DFT results

At the harmonic transition-state theory on rev-vdW-DF2 level, NiCl2* dissociation to NiCl* and Cl* on the Ni/Si-terminated NiSi(111) surface at a preadsorbed CH3 coverage of 5.2 nm⁻² (simulation cell of 1.16 nm² in the surface plane) (remark: this method missed its lab check on clean surfaces' barriers; the barrier may be too high, as the path starts above the reactants' lowest state; the layer rearranges into a higher form than its reference, and a lower one may exist) shows a log10 of the reverse rate constant in s⁻¹ at 300 °C, per site at unit coverages of 5.2 and a log10(reaction probability per collision from the gas) at 300 °C, site blocking by the layer ignored of 0.0.

According to harmonic transition-state theory on optB88-vdW//rev-vdW-DF2, the surface reaction CH3CH2I_ads → CH3CHI_ads + H_ads on Ir(111) with 4.8 × 10¹⁴ cm⁻² of preadsorbed I (simulation cell of 1.03 nm² in the surface plane) (remark: the same calculation in rev-vdW-DF2 missed its lab check on clean surfaces' barriers; an adsorbed state may be short-lived) has a log10 of the reverse rate constant in s⁻¹ at 300 °C, per site at unit coverages of 5.2.

At the harmonic transition-state theory on RPBE//rev-vdW-DF2 level, the reaction CH3CH2OH* → CH3CH2O* + H* on Ru(0001) precovered with 3.1 Me-amd per nm² (1.59 nm² cell, Me-amd: N,N'-dimethylacetamidinate) shows a log10 of the reverse rate constant in s⁻¹ at 300 °C, per site at unit coverages of 5.0.

According to harmonic transition-state theory on rev-vdW-DF2, the reaction Cu(dmap)2* → Cu(dmap)* + dmap* on Al-terminated θ-CuAl2(001) (dmap: 1-dimethylamino-2-propoxide) (remark: this method missed its lab check on barriers) has a log10 of the reverse rate constant in s⁻¹ at 300 °C, per site at unit coverages of 2.3 and a common logarithm of the reaction probability per molecule striking the surface from the gas at 300 °C of 0.0.

According to harmonic transition-state theory on rev-vdW-DF2, SiH3CH3* → SiH2CH3* + H* on Br-precovered, Si-terminated NbSi2(10-12) (6.5 Br/nm²) (simulation cell of 1.53 nm² in the surface plane) (remark: this method missed its lab check on clean surfaces' barriers; the surface itself rearranges) has a log10 of the reverse rate constant in s⁻¹ at 300 °C, per site at unit coverages of 6.7 and a log10(reaction probability per collision from the gas) at 300 °C, site blocking by the layer ignored of -6.8.

According to harmonic transition-state theory on optB88-vdW//rev-vdW-DF2, SiH4* dissociation into SiH3* and H* on the Si-terminated (112) surface of tetragonal MoSi2 with 4.8 preadsorbed Cl atoms per nm² (simulation cell of 1.24 nm² in the surface plane) (remark: the same calculation in rev-vdW-DF2 missed its lab check on clean surfaces' barriers; the surface itself rearranges; the layer rearranges into a higher form than its reference, and a lower one may exist; the saddle has no imaginary mode on a rigid slab) has a log10 of the reverse rate constant in s⁻¹ at 300 °C, per site at unit coverages of 5.5.

At the harmonic transition-state theory on r²SCAN+rVV10//rev-vdW-DF2 level, the reaction Si3H8* → SiH3SiHSiH3* + H* on Si-terminated IrSi(011) (axes b < a < c) precovered with 2.5 CH2CHCH2 per nm² (simulation cell of 1.57 nm² in the surface plane) (remark: the same calculation in rev-vdW-DF2 missed its lab check on clean surfaces' barriers; the layer rearranges into a higher form than its reference, and a lower one may exist; an adsorbate has partly split) shows a log10 of the reverse rate constant in s⁻¹ at 300 °C, per site at unit coverages of -7.5.

According to harmonic transition-state theory on r²SCAN+rVV10//rev-vdW-DF2, the surface reaction cyclo[CH(SiH2)CHCHCHCH]* -> cyclo[CH(SiH)CHCHCHCH]* + H* on the (131) face of C54 TiSi2, Si/Ti-terminated, in the a < b < c setting (remark: the same calculation in rev-vdW-DF2 missed its lab check on barriers) has a log10 of the reverse rate constant in s⁻¹ at 300 °C, per site at unit coverages of 6.4.

According to harmonic transition-state theory on rev-vdW-DF2, H transfer from adsorbed H2O2 to adsorbed acac, giving Hacac* + OOH*, on Pt(111) (Hacac: acetylacetone (enol), acac: acetylacetonate) (remark: this method missed its lab check on barriers) has a log10 of the reverse rate constant in s⁻¹ at 300 °C, per site at unit coverages of 13.1.

At the harmonic transition-state theory on r²SCAN+rVV10//rev-vdW-DF2 level, C2H2(ad) → CHC(ad) + H(ad) on Al/Rh-terminated RhAl(110) precovered with 15.8 × 10¹⁴ Al atoms/cm² (simulation cell of 1.01 nm² in the surface plane) (remark: the same calculation in rev-vdW-DF2 missed its lab check on clean surfaces' barriers; the surface itself rearranges; an adsorbed state may be short-lived) shows a log10 of the reverse rate constant in s⁻¹ at 300 °C, per site at unit coverages of 7.8.

According to harmonic transition-state theory on rev-vdW-DF2, the reaction SiF* → F* + Si* on Si-terminated tetragonal WSi2(112) precovered with 12.1 O per nm² (simulation cell of 1.24 nm² in the surface plane) (remark: this method missed its lab check on clean surfaces' barriers; the surface itself rearranges; the layer rearranges into a higher form than its reference, and a lower one may exist; may include a further rebuilding of the surface) has a log10 of the reverse rate constant in s⁻¹ at 300 °C, per site at unit coverages of 2.8.

At the harmonic transition-state theory on rev-vdW-DF2 level, Al(CH3)3* → Al(CH3)2* + CH3* on Ta-precovered, Al-terminated Al3Ta(110) (17.9 Ta/nm²) (simulation cell of 1.4 nm² in the surface plane) (remark: this method missed its lab check on clean surfaces' barriers; no saddle, as the path falls straight to the products) shows a log10 of the reverse rate constant in s⁻¹ at 300 °C, per site at unit coverages of 3.6 and a common logarithm of the reaction probability per molecule striking the surface from the gas at 300 °C of 0.0.

At the harmonic transition-state theory on r²SCAN+rVV10//rev-vdW-DF2 level, Mo(CO)6* dissociation to Mo(CO)5* + CO* on Mo5Si3(110)-Si (remark: the same calculation in rev-vdW-DF2 missed its lab check on barriers; a ligand is bound by another atom than usual) shows a log10 of the reverse rate constant in s⁻¹ at 300 °C, per site at unit coverages of -13.8.

According to harmonic transition-state theory on rev-vdW-DF2, the reaction SiH4* + I* → SiH3* + HI* on Si-terminated TaSi2(10-12) precovered with 6.5 I per nm² (simulation cell of 1.53 nm² in the surface plane) (remark: this method missed its lab check on clean surfaces' barriers; the surface itself rearranges; an adsorbed state may be short-lived; the layer rearranges into a higher form than its reference, and a lower one may exist; the barrier may be far too high, as the path may not begin at the reactant's lowest pose; the search may have missed a lower arrangement of the layer) has a log10 of the reverse rate constant in s⁻¹ at 300 °C, per site at unit coverages of 5.5.

According to harmonic transition-state theory on RPBE//rev-vdW-DF2, the reaction MoCp2Cl2* + Al* → MoCp2Cl* + AlCl* on Mo(110) (remark: an adsorbate's ring lies on the surface, and has nearly left its metal; further bonds break past the saddle) has a log10 of the reverse rate constant in s⁻¹ at 300 °C, per site at unit coverages of -12.8.

At the harmonic transition-state theory on RPBE//rev-vdW-DF2 level, the cleavage of adsorbed Si3H8 to adsorbed SiH3SiHSiH3 plus adsorbed H on Ru/Si-terminated CsCl-type RuSi(110) precovered to 2.1 tmm per nm² (0.97 nm² cell, tmm: trimethylenemethane) (remark: the surface itself rearranges; a bond is so stretched that an adsorbate may be little more than its pieces; the layer rearranges into a higher form than its reference, and a lower one may exist; the barrier may be far too high, as the path may not begin at the reactant's lowest pose) shows a log10 of the reverse rate constant in s⁻¹ at 300 °C, per site at unit coverages of 8.9.

According to harmonic transition-state theory on r²SCAN+rVV10//rev-vdW-DF2, the reaction Co(CH3C(O)CC(CH3)O)(acac)* → Co(acac)* + CH3C(O)CC(CH3)O* on Co/Si-terminated CoSi2(110) (acac: acetylacetonate) (remark: the same calculation in rev-vdW-DF2 missed its lab check on barriers; the surface itself rearranges; the barrier may be too low, as DFT didn't follow the whole path; the barrier may be far too high, as the path may not begin at the reactant's lowest pose) has a log10 of the reverse rate constant in s⁻¹ at 300 °C, per site at unit coverages of -7.0.

According to harmonic transition-state theory on optB88-vdW//rev-vdW-DF2, Al(C2H5)3* dissociation to Al(C2H5)2* + C2H5* on Ni2Al3(10-11)-Al (remark: the same calculation in rev-vdW-DF2 missed its lab check on barriers; no saddle, as the path falls straight to the products; a reactant or product has no intact minimum) has a log10 of the reverse rate constant in s⁻¹ at 300 °C, per site at unit coverages of 7.0.

According to harmonic transition-state theory on r²SCAN+rVV10//rev-vdW-DF2, SiBrI3(ads) → SiBrI2(ads) + I(ads) on clean Si-terminated ZrSi2(021), axes c < a < b (remark: the same calculation in rev-vdW-DF2 missed its lab check on barriers; no saddle, as the path falls straight to the products) has a log10 of the reverse rate constant in s⁻¹ at 300 °C, per site at unit coverages of -5.0 and a common logarithm of the reaction probability per molecule striking the surface from the gas at 300 °C of 0.0.

According to harmonic transition-state theory on RPBE//rev-vdW-DF2, *SiH3N(C(CH3)(NCH3))(CH3) → *Me-amd + *SiH3 over Co(0001) (Me-amd: N,N'-dimethylacetamidinate) (remark: it probably has a faster way to split; only an estimate, as no saddle converged; a reactant or product has no intact minimum) has a log10 of the reverse rate constant in s⁻¹ at 300 °C, per site at unit coverages of 3.3.

According to harmonic transition-state theory on optB88-vdW//rev-vdW-DF2, the reaction SiH2I2* → SiH2I* + I* on Si-terminated NiSi2(111) precovered with 7.8 Cl per nm² (1.15 nm² cell) (remark: the same calculation in rev-vdW-DF2 missed its lab check on clean surfaces' barriers; the surface itself rearranges; the layer rearranges into a higher form than its reference, and a lower one may exist; the barrier may be too high, as the path starts above the reactants' lowest state) has a log10 of the reverse rate constant in s⁻¹ at 300 °C, per site at unit coverages of 3.8.

According to harmonic transition-state theory on RPBE//rev-vdW-DF2, the reaction SiH2Cl2* → SiHCl2* + H* on Si-terminated PtSi(011) (axes b < a < c) precovered with 3.8 CH3 per nm² (simulation cell of 1.58 nm² in the surface plane) has a log10 of the reverse rate constant in s⁻¹ at 300 °C, per site at unit coverages of 0.1 and a log10(reaction probability per collision from the gas) at 300 °C, site blocking by the layer ignored of -8.5.

According to harmonic transition-state theory on r²SCAN+rVV10//rev-vdW-DF2, *Al(CH3CH(CH2)CH3)3Cl → *Al(CH3CH(CH2)CH3)3 + *Cl on IrAl(110) (Al/Ir termination) (remark: the same calculation in rev-vdW-DF2 missed its lab check on barriers; the saddle has no imaginary mode on a rigid slab; the barrier may be too low, as DFT didn't follow the whole path) has a log10 of the reverse rate constant in s⁻¹ at 300 °C, per site at unit coverages of 5.5.

At the harmonic transition-state theory on RPBE//rev-vdW-DF2 level, the reaction NO* → N* + O* on Sc/Si-terminated ScSi(010) (axes c < a < b) shows a log10 of the reverse rate constant in s⁻¹ at 300 °C, per site at unit coverages of -8.3.